crystal, space group, case, method, remark, cell volume per atom [Å³ per atom]
MgScPd2, Cmmm, -, DFT-r2SCAN, -, 17
Ti3Ag2Al, "P4/mmm, No. 123", -, DFT-HSE06, -, 17
Mn2CoMg, "F-43m, No. 216", -, DFT-r2SCAN, not the ground state, 14
WRuIr2O8, "Cmm2, No. 35", [100] axis strained uniaxially by +2%, DFT-r2SCAN, -, 11
GaAl4P2As3, "R3m, No. 160", -, SevenNet-l3i5 (machine-learned potential), -, 22
Ba2Al7Sn, "P-4m2, No. 115", -, PET-OMat-S (machine-learned potential), -, 25
Y6ScGaN8, P2/m, +1.5% biaxial strain in the (001) plane, MACE-MPA-0 (machine-learned potential), -, 14
ordered Mg0.25Cd0.75Po, "P-43m, No. 215", -, PET-MAD-S 1.6+D3(BJ) (machine-learned potential), -, 37
InNbP2O8, "C2/m, No. 12", P = 9 GPa, DFT-r2SCAN, -, 12
V2CrMo3Mn6, "I4mm, No. 107", P = 3 GPa, DFT-r2SCAN, -, 12
Ca4GeTe2S3, "C2, No. 5", [100] axis strained uniaxially by -0.8%, DFT-HSE06, -, 27
NiPt6In, "P4/mmm, No. 123", "biaxial ε∥ = +1%, (100) plane", DFT-r2SCAN, -, 15